Formula & Space group & Theory & Remark & Result & experiment \\
\hline
Ag$_{2}$Au$_{3}$Sn & C2, #5 & PBEsol & - & reflectance R at λ = 589 nm 73.23 %; 589 nm refractive index 1.600; extinction coefficient at 193 nm 1.652 & - \\
SrWF$_{6}$ & C2, #5 & r²SCAN & - & reflectance R at λ = 589 nm 4.186 %; 589 nm refractive index 1.514; extinction coefficient at 589 nm 0.001; 193 nm refractive index 2.027; extinction coefficient at 193 nm 0.048 & - \\
Co12HfTiSi8 & P-6m2 & r²SCAN & - & reflectance R at λ = 589 nm 49.14 %; 589 nm refractive index 3.279; extinction coefficient at 589 nm 2.735; 193 nm refractive index 2.110; extinction coefficient at 193 nm 2.123 & - \\
magnesium orthogermanate & I4$_{1}$/amd, #141 & mBJ & - & reflectance R at λ = 589 nm 5.794 %; 589 nm refractive index 1.634; extinction coefficient at 589 nm 0.000; 193 nm refractive index 1.845; extinction coefficient at 193 nm 0.131 & Mg2GeO4 (spinel, Fd-3m): refractive index 1.768 (at 589 nm) \\
Au$_{6}$Si & R$\bar{3}$, #148 & PBEsol & - & reflectance R at λ = 589 nm 63.90 %; 589 nm refractive index 1.716; extinction coefficient at 589 nm 3.411; 193 nm refractive index 1.768; extinction coefficient at 193 nm 1.827 & - \\
Ni$_{8}$Zn$_{3}$Hg$_{3}$Ge$_{2}$ & Amm2, #38 & OFR2 & - & reflectance R at λ = 589 nm 48.75 %; 589 nm refractive index 2.249; extinction coefficient at 589 nm 2.645; 193 nm refractive index 1.303; extinction coefficient at 193 nm 2.255 & - \\
Zr$_{2}$TiN$_{2}$ & C2/m, #12 & PBEsol & - & reflectance R at λ = 589 nm 50.17 %; 589 nm refractive index 2.898; extinction coefficient at 589 nm 2.841; 193 nm refractive index 2.069; extinction coefficient at 193 nm 1.881 & - \\
HfZrTiN$_{2}$ & Cm, #8 & PBEsol & - & reflectance R at λ = 589 nm 50.13 %; 589 nm refractive index 2.821; 193 nm refractive index 2.037; extinction coefficient at 193 nm 1.734 & - \\
Na$_{6}$S$_{2}$O$_{9}$ & I4/mmm, #139 & PBEsol & - & reflectance R at λ = 589 nm 5.599 %; 589 nm refractive index 1.620; extinction coefficient at 589 nm 0.000; 193 nm refractive index 1.736; extinction coefficient at 193 nm 0.206 & - \\
HfGe$_{3}$O$_{8}$ & P2, #3 & HSE06+BSE & - & reflectance R at λ = 589 nm 12.69 %; 589 nm refractive index 2.107 & - \\
MgCdTe$_{2}$ & P4/mmm, #123 & TM & - & reflectance R at λ = 589 nm 36.89 %; 589 nm refractive index 4.054; extinction coefficient at 589 nm 0.389; extinction coefficient at 193 nm 2.435 & - \\
Ta$_{2}$NbMoB$_{4}$ & Amm2, #38 & r²SCAN & - & reflectance R at λ = 589 nm 54.79 %; 589 nm refractive index 3.109; 193 nm refractive index 2.195 & - \\
CuAgCl$_{8}$ & C2, #5 & r2SCAN+D3(BJ) & - & reflectance R at λ = 589 nm 13.63 %; 589 nm refractive index 1.670; extinction coefficient at 589 nm 0.778; 193 nm refractive index 2.009; extinction coefficient at 193 nm 0.086 & - \\
AlInCu & Ima2 & r²SCAN & - & reflectance R at λ = 589 nm 76.22 %; extinction coefficient at 589 nm 6.015; 193 nm refractive index 0.481; extinction coefficient at 193 nm 2.089 & - \\
Li$_{4}$Ag$_{3}$ & I4/mmm, #139 & revTPSS & - & reflectance R at λ = 589 nm 87.08 %; 589 nm refractive index 0.582; extinction coefficient at 589 nm 3.938; 193 nm refractive index 0.754; extinction coefficient at 193 nm 1.214 & - \\
MgZrRhGa & F-43m & r²SCAN & doubtful: the k-mesh, or the interpolation on it, may be too coarse & reflectance R at λ = 589 nm 46.17 %; extinction coefficient at 589 nm 2.494 & - \\